Computed values

Zr2MoPd (space group P4/mmm) (on the lattice of Ti2MoPd) was studied in revTPSS, where its density of electronic states g(E) within roughly 0.2 eV on either side of the Fermi level equals 0.525 states/eV per atom and its ⟨v_F⟩ equals 3.565 10⁵ m/s.
Within optB88-vdW, LaPdCuZn (space group R3m) is found to have a density of electronic states g(E) within roughly 0.2 eV on either side of the Fermi level of 0.578 states/eV per atom and a ⟨v_F⟩ of 5.187 10⁵ m/s.
Within optB88-vdW, In2Si (space group I4/mcm) is found to have a density of electronic states g(E) within roughly 0.2 eV on either side of the Fermi level of 0.405 states/eV per atom.
GeSeTe (space group C2/m) was studied in N12, where its density of electronic states g(E) within roughly 0.2 eV on either side of the Fermi level equals 0.378 states/eV per atom.
Within rSCAN, tetragonal Ca1 Co2 Zr1 (space group P4/mmm) (remark: doubtful) is found to have a density of electronic states g(E) within roughly 0.2 eV on either side of the Fermi level of 0.651 states/eV per atom and a ⟨v_F⟩ of 3.731 10⁵ m/s.
monoclinic Cu1 Ni2 Zn1 (space group C2/m) (on the lattice of Ir2CuZn) was studied in hybrid DFT (HSE06), where its density of electronic states g(E) within roughly 0.2 eV on either side of the Fermi level equals 0.291 states/eV per atom, its spin polarisation of the electronic states near the Fermi level equals -9.85 % and its largest atomic spin magnetic moment equals 0.913 Bohr magnetons.
Within WC, cubic Al3 La1 (space group Pm-3m) (remark: doubtful) is found to have a density of electronic states g(E) within roughly 0.2 eV on either side of the Fermi level of 0.468 states/eV per atom and a ⟨v_F⟩ of 5.856 10⁵ m/s.
Within SCAN, trigonal C3 Si2 Ta1 (space group P3m1) is found to have a density of electronic states g(E) within roughly 0.2 eV on either side of the Fermi level of 0.350 states/eV per atom.
Within SCAN+rVV10, trigonal Ba1 Ga2 Pd2 Sc1 (space group P-3m1) (on the lattice of BaYPd2Ga2) is found to have a density of electronic states g(E) within roughly 0.2 eV on either side of the Fermi level of 0.758 states/eV per atom.
Within LAK, BaLaCuO4 (space group I4mm) is found to have a density of electronic states g(E) within roughly 0.2 eV on either side of the Fermi level of 0.268 states/eV per atom.
tetragonal Cu6 Ni1 Rh1 (space group P4/mmm) was studied in WC, where its density of electronic states g(E) within roughly 0.2 eV on either side of the Fermi level equals 0.740 states/eV per atom.
tetragonal Al1 Ca2 Ir2 Si1 (space group P4mm) was studied in revTPSS, where its density of electronic states g(E) within roughly 0.2 eV on either side of the Fermi level equals 0.467 states/eV per atom.